{"formula": "loss of one H atom from adsorbed NH₂NH to the N/Ti-terminated TiN(100) surface, leaving NHNH* and H*", "xc": "harmonic transition-state theory on r2SCAN+rVV10//rev-vdW-DF2", "remark": "the same calculation in rev-vdW-DF2 missed its lab check on barriers", "log10 of the forward rate constant in s⁻¹ at 200 °C": 2.0, "log10 of the forward rate constant in s⁻¹ at 300 °C": 3.8, "log10 of the forward rate constant in s⁻¹ at 400 °C": 5.1, "log10 of the reverse reaction rate per site in s⁻¹ at unit coverages and 300 °C": 6.5}
{"formula": "decomposition of adsorbed CH₃N(CH₂)CH₂CH₂N(CH₃)CH₃ to adsorbed CH₃N(CH₃)CH₂CH₂NCH₃ and adsorbed CH₂ on Ni/Si-terminated NiSi(111)", "xc": "harmonic transition-state theory on RPBE//rev-vdW-DF2", "log10 of the forward rate constant in s⁻¹ at 200 °C": 6.4, "log10 of the forward rate constant in s⁻¹ at 300 °C": 7.6, "log10 of the forward rate constant in s⁻¹ at 400 °C": 8.5, "log10 of the reverse reaction rate per site in s⁻¹ at unit coverages and 300 °C": -3.6}
{"formula": "elementary step *Al(N(CH₃)₃) → *Al + *N(CH₃)₃ over Mo(110)", "xc": "harmonic transition-state theory on rev-vdW-DF2", "remark": "this method missed its lab check on barriers", "log10 of the forward rate constant in s⁻¹ at 200 °C": 3.7, "log10 of the forward rate constant in s⁻¹ at 300 °C": 5.3, "log10 of the forward rate constant in s⁻¹ at 400 °C": 6.5, "log10 of the reverse reaction rate per site in s⁻¹ at unit coverages and 300 °C": 7.6}
{"formula": "SiCl₂CH₃* → SiClCH₃* + Cl* on Ir(111)", "xc": "harmonic transition-state theory on optB88-vdW//rev-vdW-DF2", "remark": "the same calculation in rev-vdW-DF2 missed its lab check on barriers", "log10 of the forward rate constant in s⁻¹ at 200 °C": 8.4, "log10 of the forward rate constant in s⁻¹ at 300 °C": 9.1, "log10 of the forward rate constant in s⁻¹ at 400 °C": 9.6, "log10 of the reverse reaction rate per site in s⁻¹ at unit coverages and 300 °C": 6.6}
{"formula": "loss of one H atom from adsorbed CH₃CHO to the Co/Si-terminated CoSi₂(110) surface, leaving CH₃CO* and H*", "xc": "harmonic transition-state theory on optB88-vdW//rev-vdW-DF2", "remark": "the same calculation in rev-vdW-DF2 missed its lab check on barriers", "log10 of the forward rate constant in s⁻¹ at 200 °C": 5.4, "log10 of the forward rate constant in s⁻¹ at 300 °C": 6.7, "log10 of the forward rate constant in s⁻¹ at 400 °C": 7.7, "log10 of the reverse reaction rate per site in s⁻¹ at unit coverages and 300 °C": 9.5, "base-10 logarithm of the reactive sticking coefficient at 300 °C": 0.0}
{"formula": "elementary step TiI₄* + * → TiI₃* + I* on Al₃Ti(110) with Al termination", "xc": "harmonic transition-state theory on r2SCAN+rVV10//rev-vdW-DF2", "remark": "the same calculation in rev-vdW-DF2 missed its lab check on barriers; may include the slab's own magnetism", "log10 of the forward rate constant in s⁻¹ at 200 °C": 12.2, "log10 of the forward rate constant in s⁻¹ at 300 °C": 12.2, "log10 of the forward rate constant in s⁻¹ at 400 °C": 12.3, "log10 of the reverse reaction rate per site in s⁻¹ at unit coverages and 300 °C": 11.0, "base-10 logarithm of the reactive sticking coefficient at 300 °C": 0.0}
{"formula": "the reaction N2H4* → NH2NH* + H* on Rh(111) precovered with 3.0 CH2CHCH2 per nm²", "case": "1.01 nm² cell", "xc": "harmonic transition-state theory on rev-vdW-DF2", "remark": "this method missed its lab check on clean surfaces' barriers", "log10 of the forward rate constant in s⁻¹ at 200 °C": 7.1, "log10 of the forward rate constant in s⁻¹ at 300 °C": 8.0, "log10 of the forward rate constant in s⁻¹ at 400 °C": 8.6, "log10 of the reverse reaction rate per site in s⁻¹ at unit coverages and 300 °C": 4.1}
{"formula": "the reaction Co(Me-amd)* → Co* + Me-amd* on Al/Co-terminated CoAl(110)", "case": "Me-amd: N,N'-dimethylacetamidinate", "xc": "harmonic transition-state theory on RPBE//rev-vdW-DF2", "remark": "may include the slab's own magnetism; the program warned about an electronic state", "log10 of the forward rate constant in s⁻¹ at 200 °C": 11.5, "log10 of the forward rate constant in s⁻¹ at 300 °C": 11.8, "log10 of the forward rate constant in s⁻¹ at 400 °C": 12.0, "log10 of the reverse reaction rate per site in s⁻¹ at unit coverages and 300 °C": 8.0}
{"formula": "SiBrCl₂* → SiCl₂* + Br* on the Si-terminated tetragonal WSi₂(112) surface", "xc": "harmonic transition-state theory on rev-vdW-DF2", "remark": "this method missed its lab check on barriers; the saddle is mainly another motion than the bond's breaking", "log10 of the forward rate constant in s⁻¹ at 200 °C": 10.5, "log10 of the forward rate constant in s⁻¹ at 300 °C": 10.8, "log10 of the forward rate constant in s⁻¹ at 400 °C": 11.0, "log10 of the reverse reaction rate per site in s⁻¹ at unit coverages and 300 °C": 6.8}
{"formula": "CH₂OH* → HCHO* + H* on Cu(111)", "xc": "harmonic transition-state theory on rev-vdW-DF2", "remark": "this method missed its lab check on barriers", "log10 of the forward rate constant in s⁻¹ at 200 °C": 4.9, "log10 of the forward rate constant in s⁻¹ at 300 °C": 6.4, "log10 of the forward rate constant in s⁻¹ at 400 °C": 7.4, "log10 of the reverse reaction rate per site in s⁻¹ at unit coverages and 300 °C": 5.4}
{"formula": "reaction CN* → C* + N* on Si-terminated TiSi(210) (axes b < c < a)", "xc": "harmonic transition-state theory on r2SCAN+rVV10//rev-vdW-DF2", "remark": "the same calculation in rev-vdW-DF2 missed its lab check on barriers", "log10 of the forward rate constant in s⁻¹ at 200 °C": -3.8, "log10 of the forward rate constant in s⁻¹ at 300 °C": -0.8, "log10 of the forward rate constant in s⁻¹ at 400 °C": 1.2}
{"formula": "the reaction Al(CH3)3* → Al(CH3)2* + CH3* on Al-terminated θ-CuAl2(001) precovered with 1.6 dmap per nm²", "case": "1.83 nm² cell, dmap: 1-dimethylamino-2-propoxide", "xc": "harmonic transition-state theory on rev-vdW-DF2", "remark": "this method missed its lab check on clean surfaces' barriers; the layer rearranges into a higher form than its reference, and a lower one may exist; may be too fast, as any rise to the separated fragments isn't counted", "log10 of the forward rate constant in s⁻¹ at 200 °C": 10.0, "log10 of the forward rate constant in s⁻¹ at 300 °C": 10.4, "log10 of the forward rate constant in s⁻¹ at 400 °C": 10.8, "log10 of the reactive sticking coefficient at 300 °C, neglecting site blocking by the layer": -0.4}
{"formula": "the reaction CH3N(CH3)CHCHN(CH3)CH3* → CH3N(CH2)CHCHN(CH3)CH3* + H* on Ni-terminated δ-Ni2Si(100) (axes b < a < c)", "xc": "harmonic transition-state theory on r2SCAN+rVV10//rev-vdW-DF2", "remark": "the same calculation in rev-vdW-DF2 missed its lab check on barriers", "log10 of the forward rate constant in s⁻¹ at 200 °C": 6.8, "log10 of the forward rate constant in s⁻¹ at 300 °C": 8.0, "log10 of the forward rate constant in s⁻¹ at 400 °C": 8.8, "log10 of the reverse reaction rate per site in s⁻¹ at unit coverages and 300 °C": 7.5, "base-10 logarithm of the reactive sticking coefficient at 300 °C": 0.0}
{"formula": "reaction SiH3Cl* → SiH3* + Cl* on Si-terminated C54-TiSi2(111) precovered with 10.3 Cl per nm²", "case": "supercell area of 1.36 nm²", "xc": "harmonic transition-state theory on RPBE//rev-vdW-DF2", "remark": "the surface itself rearranges; the layer rearranges into a lower form than its reference; the layer has a lower arrangement that the search missed; the barrier may be too high, as the path starts above the reactants' lowest state; counts from the reactant's rearranged layer; the top may be too high, as its layer is in a higher form than the reactant's; may include a further rebuilding of the surface; the reactant is unbound in this method, so this means little", "log10 of the forward rate constant in s⁻¹ at 200 °C": -23.6, "log10 of the forward rate constant in s⁻¹ at 300 °C": -17.7, "log10 of the forward rate constant in s⁻¹ at 400 °C": -13.5}
{"formula": "splitting of surface-bound CH₃CH₂OH into surface-bound CH₃CH₂O and one H adatom on Ru(0001) with C6H5C2H5 preadsorbed at an areal density of 1.3 nm⁻²", "case": "1.59 nm² cell, PhEt: ethylbenzene", "xc": "harmonic transition-state theory on optB88-vdW//rev-vdW-DF2", "remark": "the same calculation in rev-vdW-DF2 missed its lab check on clean surfaces' barriers", "log10 of the forward rate constant in s⁻¹ at 200 °C": 7.3, "log10 of the forward rate constant in s⁻¹ at 300 °C": 8.3, "log10 of the forward rate constant in s⁻¹ at 400 °C": 9.0, "log10 of the reverse reaction rate per site in s⁻¹ at unit coverages and 300 °C": 2.3}
{"formula": "reaction MoCp2* + H* → Mo(Cp)* + CpH* on Mo/Si-terminated tetragonal MoSi2(110)", "xc": "harmonic transition-state theory on optB88-vdW//rev-vdW-DF2", "remark": "the same calculation in rev-vdW-DF2 missed its lab check on barriers; the saddle is only one stage's, and another may be higher; DFT didn't follow the whole path", "log10 of the forward rate constant in site⁻¹ s⁻¹ at 200 °C and unit coverages": -2.2, "log10 of the forward rate constant in site⁻¹ s⁻¹ at 300 °C and unit coverages": 0.5, "log10 of the forward rate constant in site⁻¹ s⁻¹ at 400 °C and unit coverages": 2.4, "log10 of the reverse reaction rate per site in s⁻¹ at unit coverages and 300 °C": -0.6}